Calculations on La2Cu7Al3 in P2/m with r2SCAN yield a mean Bader charge on lanthanum atoms of 1.41 e, a mean Bader charge on copper atoms of -0.73 e and a mean Bader charge on aluminum atoms of 0.77 e. With r2SCAN, we obtain for Ba2Sn3Ge2 in C2/m a mean imaginary part of the interband dielectric function from 800 to 2500 nm of 24. With r2SCAN+U, we obtain for UNaKF<sub>6</sub> in #147 a magnitude of m<sub>s</sub>(U) with SOC of 1.60 μB. With r2SCAN, we obtain for AuScY in #189 an orbital-resolved DOS at E<sub>F</sub> for Y 4d (eV⁻¹ per Y atom) of 0.54, an orbital-resolved DOS at E<sub>F</sub> for Sc 3d (eV⁻¹ per Sc atom) of 0.77 and an orbital-resolved DOS at E<sub>F</sub> for Au 5d (eV⁻¹ per Au atom) of 0.052. With r2SCAN+U, we obtain for MoVFeO<sub>7</sub> in #2 an elastic constant C<sub>11</sub> of 134 GPa, an elastic constant C<sub>12</sub> of 40.3 GPa, an elastic constant C<sub>13</sub> of 81.6 GPa, an elastic constant C<sub>22</sub> of 124 GPa, an elastic constant C<sub>23</sub> of 46.2 GPa and an elastic constant C<sub>33</sub> of 169 GPa. With r2SCAN, we obtain for Ga<sub>2</sub>Pt<sub>2</sub>Hf in #59 a real dielectric function ε<sub>1</sub>(633 nm) of 4.1 and an imaginary part of the dielectric constant at a wavelength of 633 nm of 19. Calculations on Cr3Mn5 in Cmmm with r2SCAN yield a mean Bader charge on chromium atoms of 0.13 e and a mean Bader charge on manganese atoms of -0.08 e. Calculations on Pd<sub>3</sub>NiSe<sub>8</sub> in #12 with r2SCAN+rVV10 yield a mean Bader charge on nickel atoms of 0.49 e, a mean Bader charge on palladium atoms of 0.27 e and a mean Bader charge on selenium atoms of -0.16 e.